Calculated properties

Within SG4, Ni5PTe2 [I4/mmm] is found to have a density of states N(E) averaged over approximately E$_{F}$ ± 0.2 eV of 0.628 states/eV per atom.
Within PBEsol, Sc$_{2}$TiO [P6$_{3}$/mmc, No. 194] (at the lattice parameters of Sc$_{2}$ZrO) is found to have a density of states N(E) averaged over approximately E$_{F}$ ± 0.2 eV of 0.987 states/eV per atom.
Sc2SbTe [R-3m] was studied in r²SCAN, where its density of states N(E) averaged over approximately E$_{F}$ ± 0.2 eV equals 0.525 states/eV per atom, its Fermi velocity averaged over the Fermi surface equals 4.803 10⁵ m/s, its direction-averaged Drude plasma frequency equals 4.070 eV, its free-carrier plasma energy in the ab plane equals 4.211 eV, its c-axis Drude plasma frequency equals 3.771 eV and its orientation-averaged ρλ product equals 17.00 10⁻¹⁶ Ω m².
Sr2YLaIr [P4/mmm] was studied in PBEsol, where its density of states N(E) averaged over approximately E$_{F}$ ± 0.2 eV equals 1.015 states/eV per atom, its VRH shear modulus G equals 16.65 GPa, its Hill Young's modulus E$_{H}$ equals 43.58 GPa, its c$_{11}$ equals 66.85 GPa, its c$_{12}$ equals 12.55 GPa and its c$_{13}$ equals 22.60 GPa.
ZrTi$_{2}$Te$_{6}$ [P$\bar{3}$1m, No. 162] was studied in HISS, where its density of states N(E) averaged over approximately E$_{F}$ ± 0.2 eV equals 0.167 states/eV per atom.
Within r²SCAN, PtAg$_{2}$Cu$_{4}$ [I4/mmm, No. 139] is found to have a density of states N(E) averaged over approximately E$_{F}$ ± 0.2 eV of 0.309 states/eV per atom.
Ba$_{2}$RuAlO$_{6}$ [Fm$\bar{3}$m, No. 225] ([110]–[001] shear strain: +1.5%) was studied in LDA (remark: not the ground state), where its density of states N(E) averaged over approximately E$_{F}$ ± 0.2 eV equals 0.433 states/eV per atom, its degree of spin polarisation around E$_{F}$ equals 13.97 % and its largest local magnetic moment (spin contribution) equals 1.264 Bohr magnetons.
Within PBEsol, Sc$_{2}$Zr$_{2}$BiSb [I4mm, No. 107] (at the lattice parameters of Sc$_{2}$Ti$_{2}$BiSb) is found to have a density of states N(E) averaged over approximately E$_{F}$ ± 0.2 eV of 0.786 states/eV per atom.